An O atom (neighbours Ga at 1.90 Å (which has 5 O), Zn at 2.03 Å (5 O), In at 2.11 Å (3 O), Ga at 2.30 Å (5 O); 4.08 Å from the defect) at an O vacancy holding one H (charge 0; as H on metal; the missing O was bonded to 2 In, 1 Ga and 1 Zn; nearest metals Zn at 1.6 Å, In at 2.1 Å, In at 2.7 Å, Ga at 3.2 Å and Zn at 3.5 Å) in amorphous InGaZnO4 of low density (5.53 g/cm³) was studied in HSE06 on r2SCAN geometries (remark: not checked against measurements; a learned potential made the glass; this form is never the stable one in HSE06), where its ¹⁷O isotropic hfcc equals -25.8 MHz, its smallest-magnitude principal value of the ¹⁷O hyperfine tensor equals -14.4 MHz, its intermediate-magnitude principal value of the ¹⁷O hyperfine tensor equals -14.7 MHz and its principal value of A(¹⁷O) with the largest magnitude equals -48.3 MHz. An O atom (bonded to 2 Al at 1.69 to 1.72 Å with an angle of 141°; 2.5 Å from the defect's centre; 2.6 Å into the amorphous Al2O3 from the electrode's outer plane) at a Mo vacancy (0.3 Å outside the electrode's outer plane) in a stack of amorphous Al2O3 between Mo(110) electrodes with 6.2 more O per nm² was studied in PBEsol ΔSCF on r2SCAN geometries (remark: atoms' shifts narrowly missed their lab check; one small model of the interface; the stack has a lower, rebuilt form; the oxide's binding energies are probably too high), where its O 1s BE (vs. E$_{F}$, calibrated to one measured line) equals 530.29 eV. A Cl atom (bonded to Hf, and to Hf of the surface) of intact adsorbed HfCl4 on fluorinated monoclinic HfO$_{2}$($\bar{1}$11) surface (18.3 F/nm²) (adsorbed at an areal density of 0.76/nm²) was studied in PBEsol ΔSCF on r2SCAN+rVV10 geometries (remark: its lab check passed, but had no case like this; the surface is metastable, as it has a lower form; partly dissociated, with a bond stretched by over 18%; a bond of the surface opens), where its Cl 2p3/2 binding energy (referenced to the vacuum level of the adsorbate-free surface, calibrated to one measured line) equals 205.38 eV. Within PBEsol ΔSCF on r2SCAN+rVV10 geometries, a C atom (in C4H8O; bonded to 2 H and 2 C; one of 2 alike) of reacted butanal (inserted into a surface Si-Si bond) on Si(100)-2×1 surface saturated with H–Si–Si–OH dimers, all oriented the same way within a row (adsorbed at an areal density of 0.85/nm²) (remark: other products may be lower) is found to have a C 1s binding energy (referenced to the vacuum level of the adsorbate-free surface, calibrated to one measured line) of 289.49 eV. Within r²SCAN, tetragonal (P42/nmc) HfO2 with Ti on 18.8% of the cation sites (stress-free, one quasi-random Hf26Ti6O64 cell) (remark: not checked against measurements; the tetragonal cell is distorted, and is tetragonal only on average; the cell is held, and may deform if free) is found to have an orientationally averaged ε$_{∞}$ of 4.91. Al on Si's site next to C on Si's site in α-quartz SiO2 (P3221) (charge +1, spin 1, about C1 symmetry, nucleus: Si with 4 O at 1.59 to 1.68 Å, 4.41 Å from the atom with the most spin) was studied in HSE06 (remark: the isotropic part lacks core polarization), where its isotropic ²⁹Si hyperfine parameter A$_{iso}$ equals 14.2 MHz and its axial component b of the ²⁹Si hyperfine tensor (A∥ = a + 2b) equals 0.38 MHz. The reaction O-[C4H12NSi]* + TiCl4 → O-TiCl3* + [C4H12NSi]Cl* at a full inhibitor layer of bis(dimethylamino)dimethylsilane (bound by SiMe2(NMe2)2 + H* → SiC4H12N* + C2H7N; 2.0 per nm²), less one molecule per cell, on amorphous TiO2 with 4.1 OH per nm² (1.46 nm² cell) was studied in HSE06-D3(BJ)//r2SCAN+rVV10 (remark: not checked against measurements; one patch of a glass that a learned potential made), where its apparent barrier (transition state vs. separated reactants) equals -0.23 eV, its activation energy E$_{a}$ referenced to the adsorbed state equals 1.02 eV and its energy of the adsorbed products relative to the separated reactants equals -1.10 eV. A free-standing 0.68 nm thick (112) film of NbAs (I41md) (6 atomic layers, unlike faces with the top one Nb-terminated, 300 K, current along [11-1]) was studied in RPBE on rescaled r2SCAN geometries (remark: not checked against measurements; functionals differ widely on its moments; very sensitive to the Fermi level), where its Sharvin conductance per unit width with E$_{F}$ shifted by -0.2 eV equals 1.86 G₀/nm, its Sharvin conductance per unit width with E$_{F}$ shifted by -0.1 eV equals 1.73 G₀/nm, its Sharvin conductance per unit width with E$_{F}$ shifted by +0.1 eV equals 2.14 G₀/nm and its Sharvin conductance per unit width with E$_{F}$ shifted by +0.2 eV equals 3.09 G₀/nm. a free-standing (010) film of 7 cation layers cut from polar orthorhombic (Pca21) Hf0.5Zr0.5O2 (polar axis c, Hf and Zr in alternate planes, bare) was studied in r2SCAN+rVV10 (remark: not checked against measurements), where its layer-averaged bond length for cation layer 1 (layer 1 at the face with the higher vacuum level) equals 2.063 Å, its layer-averaged bond length for cation layer 2 (layer 1 at the face with the higher vacuum level) equals 2.127 Å, its layer-averaged bond length for cation layer 3 (layer 1 at the face with the higher vacuum level) equals 2.121 Å, its layer-averaged bond length for cation layer 4 (layer 1 at the face with the higher vacuum level) equals 2.138 Å, its layer-averaged bond length for cation layer 5 (layer 1 at the face with the higher vacuum level) equals 2.144 Å and its layer-averaged bond length for cation layer 6 (layer 1 at the face with the higher vacuum level) equals 2.139 Å. Within r2SCAN + a Boltzmann size-effect model, Al4Ca (I4/mmm) ((101) top surface, current along [010], single crystal with fully diffuse surfaces) (remark: not checked against measurements; its bulk resistivity comes from a calculation that missed its lab check) is found to have an electrical resistivity as a 5 nm thin film at 295 K of 33.3 μΩ·cm, an electrical resistivity as a 10 nm thin film at 295 K of 25.6 μΩ·cm and an electrical resistivity as a 20 nm thin film at 295 K of 21.6 μΩ·cm. the surface reaction CHCHCHCHC_ads → CHCHCHC_ads + CH_ads over Rh(111) was studied in optB88-vdW//rev-vdW-DF2 (remark: not checked against measurements), where its reaction energy for separately adsorbed reactants and products equals 0.15 eV. Within PBEsol, grain boundary diffusion of Pt along the Σ5 (210)[001] symmetric tilt grain boundary in fcc Cu (remark: the same calculation in r2SCAN missed its lab check) is found to have an activation energy for diffusion along [001] (including any defect formation energy) of 1.27 eV, an activation energy for diffusion along [1$\bar{2}$0] (including any defect formation energy) of 1.33 eV, an activation energy in the easiest direction minus the bulk value of -1.15 eV and an activation energy in the easiest direction minus the bulk value, plus the segregation energy of -1.48 eV. The band of the O-H stretch of hydrogen-bonded OH bonded to two Al and Hf (2 modes per cell) at the reacting site before the step O-H* + O-HfCl3* → (O)2HfCl2* + HCl (earlier: HfCl4 binds at O-H and loses Cl as HCl) on hydroxylated α-Al$_{2}$O$_{3}$(0001) surface with 15.3 bridging OH groups per nm² (1.4 nm² surface cell) was studied in r2SCAN+rVV10 (remark: such values missed their lab check in r2SCAN+rVV10; rough for a hydrogen-bonded group), where its anharmonic wavenumber ν̃_anh (Morse approximation) equals 3158 1/cm. Within r²SCAN, slip by 1/2[1-11] on (110) in Nb (Im-3m) (remark: not checked against measurements) is found to have a γ$_{us}$ (normal relaxation only) of 670 mJ/m², a u$_{max}$/u$_{slip}$ on the γ-line, with relaxation only perpendicular to the slip plane of 0.5 and an ideal shear strength (atoms relaxed only normal to the slip plane) of 7.83 GPa. the reaction Al(CH3CH(CH2)CH3)3(g) + Ni(EtCp)2(g) → NiAl(s) + 2 cyclo[C(CHCH3)CHCHCHCH](g) + 3 CH3C(CH2)CH3(g) + 5/2 H2(g) was studied in RPBE//rev-vdW-DF2 (remark: this method missed its lab check, putting depositions too far uphill), where its reaction energy (electronic) equals 1.16 eV, its Gibbs reaction energy at 200 °C, all gases at 1 bar each equals -3.40 eV, its Gibbs reaction energy at 300 °C, all gases at 1 bar each equals -4.20 eV and its Gibbs reaction energy at 400 °C, all gases at 1 bar each equals -5.01 eV. the reaction MoO2Cl2* + Si* → MoO2Cl* + SiCl* on Mo(321) was studied in rev-vdW-DF2, where its Mo-Cl bond length in the transition state (breaking bond) equals 4.10 Å, its d(Cl–Si) at the transition state for the incipient bond equals 2.17 Å, its rigid-slab imaginary frequency at the first-order saddle point, given as a positive number equals 42 1/cm, its net Bader charge on the adsorbate in the activated complex equals -2.38 e and its zero-point energy correction to the forward activation energy equals -0.02 eV.